Relaxed structures from a DFT study of an N vacancy near the interface of HfO2 on GaN(0001)

They can include metastable forms and reference structures, such as a clean host or a free molecule. Learned potentials proposed many of the starting structures, and made any amorphous part.

A periodic cell (Ga150H8Hf72N149O146, charge +2, net moment 1 μB), relaxed in HSE06:
525
Lattice="11.037 11.47 0 -11.92 11.47 0 0.3635 -0.1144 23.3649" pbc="T T T"
N -2.527 2.603 0.09
N 2.571 3.977 0.12
N -6.59 6.388 0.131
N 4.896 6.386 0.123
N -1.224 7.872 0.106
N -10.484 10.253 0.116
N 0.996 10.254 0.133
N -5.2 11.891 0.089
N 6.281 11.893 0.086
N -2.968 14.071 0.093
N -6.141 14.849 0.087
N 5.335 14.852 0.087
N 2.126 15.446 0.117
N 1.393 18.495 0.142
N -1.669 19.342 0.098
N 0.572 1.59 0.193
N -0.501 4.722 0.162
N 1.842 7.026 0.16
N -4.482 8.636 0.213
N 7.002 8.636 0.21
N -7.314 9.345 0.224
N 4.171 9.348 0.223
N 0.129 13.06 0.198
N -0.941 16.192 0.155
N -3.471 5.639 0.276
N -2.15 10.927 0.337
N 9.332 10.927 0.331
N -3.909 17.107 0.275
N -8.253 12.449 0.368
N 3.227 12.452 0.37
Ga 4.375 4.571 0.718
Ga 0.559 8.429 0.688
Ga -2.665 9.078 0.709
Ga 3.929 16.043 0.721
Ga 0.113 19.899 0.701
Ga -3.099 20.548 0.721
Ga -0.745 2.908 0.82
Ga 1.262 5.257 0.793
Ga -1.646 6.105 0.817
Ga -5.641 10.08 0.845
Ga 5.846 10.079 0.84
Ga -8.683 10.597 0.766
Ga 2.806 10.6 0.756
Ga -3.438 12.318 0.788
Ga 8.046 12.315 0.785
Ga -1.186 14.384 0.824
Ga -4.372 15.259 0.779
Ga 7.106 15.258 0.778
Ga 0.82 16.733 0.799
Ga -2.084 17.579 0.824
Ga -4.851 6.861 0.946
Ga 3.568 7.612 0.884
Ga -6.529 13.097 0.87
Ga 4.953 13.099 0.868
Ga -9.672 13.67 0.898
Ga 1.805 13.674 0.899
Ga -5.285 18.33 0.944
Ga 3.108 19.078 0.895
Ga -11.813 11.386 0.988
Ga -0.341 11.391 0.987
N 4.445 4.575 2.723
N 0.515 8.393 2.733
N -2.602 9.14 2.726
N 4.002 16.046 2.723
N 0.072 19.863 2.707
N -3.035 20.606 2.724
N -0.8 3.002 2.794
N -3.902 3.816 2.757
N 1.357 5.309 2.767
N -1.704 6.097 2.783
N 3.587 7.622 2.821
N -5.654 9.977 2.802
N 5.832 9.977 2.798
N -8.749 10.667 2.761
N 2.741 10.673 2.762
N -3.452 12.233 2.758
N 8.03 12.233 2.754
N -6.541 13.011 2.805
N 4.942 13.013 2.804
N -9.65 13.726 2.836
N 1.829 13.729 2.838
N -1.243 14.475 2.796
N -4.344 15.286 2.756
N 0.916 16.789 2.764
N -2.141 17.573 2.78
N 3.134 19.091 2.822
N -4.814 6.856 2.853
N -0.377 11.42 2.891
N -5.251 18.327 2.85
N -0.815 22.884 2.886
Ga 1.817 7.087 3.349
Ga -1.274 7.89 3.335
Ga -2.576 2.533 3.405
Ga 2.703 4.051 3.397
Ga -0.396 4.794 3.403
Ga -3.465 5.585 3.424
Ga 4.899 6.33 3.422
Ga -4.356 8.666 3.406
Ga 7.137 8.666 3.406
Ga -7.425 9.418 3.4
Ga 4.07 9.421 3.393
Ga -10.497 10.138 3.422
Ga 0.993 10.165 3.377
Ga -2.175 10.916 3.405
Ga 9.312 10.911 3.408
Ga -5.21 11.745 3.425
Ga 6.276 11.745 3.423
Ga -8.309 12.446 3.403
Ga 3.176 12.46 3.4
Ga -3.019 14.009 3.406
Ga -6.121 14.804 3.389
Ga 5.355 14.808 3.388
Ga 2.255 15.535 3.4
Ga -0.835 16.276 3.408
Ga -3.895 17.058 3.424
Ga 4.443 17.805 3.426
Ga 1.353 18.576 3.397
Ga -1.693 19.366 3.378
Ga 0.505 1.744 3.459
Ga 0.064 13.228 3.459
N -6.114 14.78 5.349
N 5.365 14.782 5.348
N 0.499 1.76 5.403
N 2.708 4.064 5.365
N -0.387 4.818 5.378
N -3.464 5.594 5.384
N 4.914 6.352 5.375
N 1.828 7.1 5.365
N -1.271 7.882 5.363
N -4.344 8.647 5.372
N 7.135 8.648 5.367
N -7.43 9.403 5.362
N 4.052 9.405 5.361
N 0.961 10.175 5.384
N -2.154 10.924 5.369
N 9.326 10.925 5.365
N -5.216 11.708 5.371
N 6.264 11.709 5.369
N -8.315 12.458 5.357
N 3.164 12.462 5.359
N 0.058 13.231 5.405
N -3.02 13.996 5.375
N 8.46 13.997 5.374
N 2.266 15.535 5.364
N -0.827 16.288 5.375
N -3.905 17.061 5.379
N 4.471 17.824 5.376
N 1.372 18.581 5.364
N -1.702 19.355 5.353
N 0.514 21.627 5.378
Ga 0.504 8.384 5.727
Ga 2.278 2.261 5.973
Ga -0.82 3.032 6.027
Ga 4.48 4.568 5.985
Ga 1.375 5.312 5.992
Ga -1.702 6.089 5.999
Ga -4.805 6.869 6.002
Ga 6.689 6.87 5.998
Ga 3.605 7.632 5.981
Ga 8.897 9.149 6.017
Ga -2.599 9.159 6.011
Ga -5.676 9.923 5.992
Ga 5.822 9.922 5.994
Ga -8.757 10.672 5.991
Ga 2.747 10.683 5.977
Ga 11.096 11.432 5.991
Ga -0.397 11.451 5.979
Ga -3.463 12.214 6.01
Ga 8.026 12.205 6.009
Ga -6.548 12.982 5.965
Ga 4.94 12.985 5.961
Ga 1.838 13.745 5.975
Ga -1.264 14.519 6.024
Ga -4.345 15.276 5.991
Ga 7.133 15.269 5.987
Ga 4.034 16.043 5.987
Ga 0.935 16.803 6.005
Ga -2.137 17.577 6.006
Ga 3.138 19.098 5.994
Ga 0.053 19.85 6.013
N 2.276 2.267 7.921
N 4.485 4.574 7.932
N -5.679 9.915 7.946
N 5.802 9.91 7.947
N -8.763 10.676 7.939
N 2.728 10.671 7.932
N -0.393 11.448 7.941
N 11.094 11.452 7.946
N -6.537 12.966 7.907
N 4.949 12.963 7.904
N 1.837 13.735 7.924
N -4.338 15.269 7.945
N 7.145 15.263 7.942
N 4.048 16.039 7.932
N -0.808 3.051 8.005
N 1.369 5.336 7.968
N -1.696 6.1 7.973
N -4.8 6.874 7.97
N 6.679 6.876 7.963
N 3.58 7.636 7.951
N -2.581 9.16 7.979
N 8.892 9.155 7.977
N -3.451 12.189 7.966
N 8.027 12.192 7.963
N -1.257 14.518 8
N 0.938 16.8 7.974
N -2.144 17.572 7.971
N 3.138 19.095 7.959
N 0.045 19.851 7.973
Ga 2.742 4.02 8.547
Ga -8.301 12.464 8.533
Ga 3.195 12.5 8.538
Ga -6.111 14.741 8.533
Ga 5.363 14.744 8.533
Ga 2.286 15.524 8.545
Ga 0.53 1.742 8.591
Ga -3.509 5.571 8.588
Ga 4.936 6.341 8.597
Ga -4.395 8.664 8.64
Ga 7.133 8.662 8.633
Ga -7.445 9.408 8.592
Ga 4.063 9.412 8.607
Ga 0.994 10.372 8.619
Ga 9.355 10.925 8.637
Ga -5.235 11.69 8.585
Ga 6.257 11.685 8.585
Ga 0.086 13.256 8.593
Ga -3.035 13.977 8.582
Ga 8.451 13.967 8.582
Ga -0.827 16.323 8.637
Ga -3.912 17.063 8.582
Ga 4.454 17.823 8.595
Ga 1.375 18.59 8.604
Ga -1.723 19.352 8.642
Ga 0.497 21.65 8.56
Ga -0.388 4.83 8.655
Ga 1.953 6.996 8.67
Ga -1.5 7.817 8.739
Ga -2.138 10.939 8.655
N 2.759 4.035 10.477
N -3.498 5.584 10.532
N -7.45 9.413 10.546
N 0.937 10.192 10.492
N -5.224 11.668 10.527
N 6.256 11.668 10.528
N -8.28 12.476 10.454
N 3.196 12.473 10.454
N -3.032 13.949 10.549
N 8.447 13.95 10.549
N -6.109 14.723 10.457
N 5.37 14.722 10.457
N 2.319 15.501 10.479
N -3.943 17.054 10.53
N 0.493 21.665 10.493
N 0.564 1.761 10.56
N 4.875 6.353 10.555
N 1.799 7.112 10.579
N -1.293 7.873 10.62
N -4.361 8.673 10.588
N 7.114 8.673 10.583
N 4.031 9.411 10.55
N -2.105 10.93 10.608
N 9.377 10.934 10.6
N 0.119 13.227 10.558
N -0.817 16.322 10.646
N 4.437 17.822 10.558
N 1.356 18.583 10.585
N -1.732 19.347 10.599
N -0.377 4.851 10.654
Ga 2.366 2.257 11.127
Ga -0.81 3.009 11.074
Ga 4.524 4.522 11.124
Ga 6.673 6.89 11.149
Ga 0.473 8.445 11.12
Ga -8.775 10.715 11.081
Ga 2.733 10.719 11.103
Ga 1.924 13.737 11.131
Ga -1.253 14.498 11.072
Ga 7.102 15.244 11.058
Ga -4.375 15.253 11.053
Ga 4.079 15.995 11.123
Ga 1.025 16.748 11.134
Ga 0.027 19.916 11.117
Ga 1.461 5.252 11.159
Ga -4.819 6.887 11.153
Ga 3.586 7.656 11.213
Ga -3.491 12.145 11.174
Ga 7.999 12.134 11.171
Ga -6.53 12.959 11.16
Ga 4.955 12.96 11.161
Ga 3.12 19.123 11.191
Ga -1.784 6.086 11.327
Ga 8.882 9.156 11.337
Ga -5.719 9.942 11.272
Ga 5.783 9.937 11.275
Ga 11.138 11.444 11.252
Ga -0.358 11.462 11.273
Ga -2.219 17.59 11.296
Ga -2.622 9.173 11.366
O -0.887 2.791 12.919
O 2.055 5.28 12.943
H -2.602 9.232 12.915
H 8.85 9.249 12.891
O -8.98 11.03 12.861
O 2.488 11.026 12.865
O -1.33 14.243 12.914
O -4.41 15.142 12.918
O 7.076 15.15 12.921
O -7.13 15.694 12.943
O 4.353 15.689 12.944
O 1.614 16.739 12.943
O 2.491 2.395 13.012
O -5.069 6.885 12.987
O 6.398 6.885 12.982
O 0.635 8.621 12.97
O -6.561 12.74 12.958
O 4.904 12.739 12.955
O 2.043 13.86 13.016
O 0.193 20.097 12.986
O 0.331 0.087 13.118
O -2.213 6.252 13.08
O 3.39 7.861 13.073
O -5.833 9.914 13.125
O 5.637 9.914 13.126
O -0.118 11.55 13.122
O -3.616 12.071 13.088
O 7.856 12.083 13.089
O -2.66 17.707 13.067
O 2.952 19.331 13.072
Hf 1.529 7.048 13.908
Hf -3.113 13.933 13.904
Hf 8.373 13.936 13.91
Hf 1.092 18.518 13.893
Hf 0.694 1.934 13.986
Hf 0.246 13.408 13.997
Hf -5.046 5.09 14.095
Hf -5.481 16.562 14.092
Hf -6.34 8.034 14.185
Hf 5.144 8.034 14.193
Hf -8.006 12.293 14.168
Hf 3.469 12.298 14.178
Hf -10.255 10.203 14.33
Hf 1.222 10.205 14.348
Hf 2.896 15.816 14.339
Hf 3.35 4.343 14.351
O 4.707 6.03 14.616
Hf -4.605 11.084 14.63
Hf 6.878 11.087 14.629
O 4.261 17.499 14.611
O -0.04 5.99 14.688
O -0.479 17.459 14.687
Hf -2.05 6.191 15.026
O -4.666 9.007 14.983
O 6.813 9.009 14.982
O -2.944 15.566 15.046
Hf -2.488 17.66 15.005
O -2.505 4.1 15.055
O -10.045 12.282 15.147
O 1.428 12.271 15.141
O 1.482 3.423 15.187
O -8.404 10.457 15.165
O 3.078 10.458 15.166
O 1.034 14.887 15.199
O -1.021 1.843 15.362
O 2.42 5.921 15.421
O -1.467 13.309 15.364
O -7.951 14.002 15.448
O 1.974 17.387 15.423
O 1.438 8.301 15.467
O -6.361 11.853 15.548
O 5.121 11.858 15.547
O -4.186 13.168 15.496
O 7.298 13.172 15.505
O 3.521 14.002 15.452
O 1 19.759 15.47
O -4.047 6.295 15.563
O -4.487 17.759 15.555
O -0.159 10.169 15.805
O -5.905 15.556 15.776
O 5.578 15.556 15.781
O -0.597 21.641 15.793
O -2.944 10.734 15.874
O 8.54 10.74 15.868
O -7.194 8.378 16.103
O 4.281 8.379 16.107
O -1.792 7.943 16.236
O -2.23 19.417 16.218
Hf 0.701 4.951 16.329
Hf 0.256 16.429 16.333
Hf -3.647 8.863 16.668
Hf 7.844 8.871 16.661
Hf -1.212 11.652 16.685
Hf 10.279 11.656 16.679
Hf -5.904 13.689 16.703
Hf 5.574 13.691 16.707
Hf -2.102 3.146 16.905
O -1.492 5.272 16.858
Hf -7.297 10.382 16.858
Hf 4.188 10.384 16.86
Hf -2.542 14.619 16.898
O -1.939 16.741 16.852
Hf 2.985 7.116 17.018
Hf -9.388 13.683 17.043
Hf 2.541 18.593 17.007
O -5.253 10.164 17.141
O 6.23 10.166 17.139
Hf 2.087 13.69 17.054
Hf 0.003 8.589 17.181
Hf -0.443 20.061 17.161
O 2.443 4.346 17.345
O 4.655 5.865 17.324
O 4.212 17.331 17.316
Hf -4.803 5.46 17.416
O 1.991 15.821 17.36
Hf -5.238 16.93 17.415
O 0.846 1.221 17.55
O 0.757 6.603 17.484
O 0.399 12.691 17.543
O 0.292 18.077 17.503
O -0.101 3.624 17.625
O -4.377 14.918 17.567
O 7.102 14.922 17.576
O -0.546 15.098 17.63
O -8.371 11.986 17.713
O 3.109 11.988 17.71
O -4.576 7.499 17.896
O 6.928 7.498 17.887
O 2.071 8.896 17.865
O 1.63 20.371 17.855
O -2.116 12.921 18.035
O 9.366 12.918 18.034
O -7.496 14.289 18.103
O 3.985 14.296 18.104
O -0.854 10.203 18.191
O -1.283 21.672 18.184
O -5.8 12.389 18.354
O 5.677 12.39 18.353
O -3.285 9.568 18.676
O 8.203 9.58 18.666
Hf 3.831 4.72 18.804
O -3.061 5.81 18.823
Hf 3.388 16.201 18.802
O -3.511 17.252 18.824
Hf -1.1 5.621 18.865
O -7.06 9.849 18.853
O 4.421 9.85 18.853
Hf -1.544 17.084 18.864
O 3.067 6.709 19.087
O -0.973 7.645 19.118
O 2.629 18.187 19.075
O -1.505 19.111 19.119
Hf 0.051 2.268 19.198
Hf -5.102 10.566 19.167
Hf 6.383 10.566 19.165
Hf -0.393 13.733 19.197
O -6.051 16.304 19.242
O 5.428 16.313 19.246
O 2.124 2.765 19.333
O 1.689 14.204 19.327
O -1.41 3.722 19.646
Hf -7.579 12.607 19.622
Hf 3.898 12.611 19.619
Hf -3.6 7.587 19.724
Hf -8.628 8.922 19.716
Hf 2.86 8.921 19.724
O -1.848 15.188 19.654
Hf -3.997 19.058 19.704
Hf 9.653 10.479 19.948
Hf -1.833 10.472 19.955
O -0.068 0.564 20.307
O -0.51 12.026 20.305
O -5.052 8.914 20.445
O 6.446 8.908 20.426
O -9.134 10.706 20.367
O 2.337 10.702 20.369
O -3.555 11.63 20.434
O 7.923 11.635 20.429
O -6.198 11.526 20.743
O 5.281 11.526 20.74
O -6.365 13.968 20.699
O 5.109 13.968 20.699
O 1.356 5.13 20.803
O 0.918 16.582 20.77
O 0.906 19.359 20.842
O 1.37 7.903 20.875
O 3.907 4.699 20.956
O -2.433 8.72 20.979
O 3.464 16.172 20.956
O -2.879 20.215 20.995
O -1.415 5.898 21.072
O -7.486 7.926 21.135
O 4.012 7.928 21.135
Hf -5.754 15.87 21.148
O -1.852 17.366 21.073
O -4.605 6.457 21.188
Hf 5.714 15.87 21.154
O -5.026 17.927 21.177
O -0.757 21.336 21.244
O 0.192 2.849 21.295
Hf -0.626 7.824 21.285
O -0.329 9.866 21.265
O 2.512 12.945 21.331
O -8.967 12.95 21.323
O -0.243 14.31 21.297
O -3.983 14.875 21.284
O 7.491 14.877 21.281
Hf -1.083 19.301 21.296
Hf 2.137 3.344 21.436
Hf 2.654 6.438 21.439
Hf 1.7 14.811 21.434
Hf 2.191 17.908 21.43
Hf -4.819 12.804 21.497
Hf 6.659 12.803 21.494
Hf -10.476 11.411 21.614
Hf 0.998 11.414 21.611
Hf -1.486 3.923 21.675
Hf -1.919 15.393 21.68
Hf -5.713 8.024 22.073
Hf 5.797 8.02 22.055
H -3.649 17.228 22.65
H -3.214 5.76 22.651
H -1.674 10.816 22.693
H 9.803 10.81 22.688
H -7.944 12.441 22.716
H 3.533 12.447 22.718
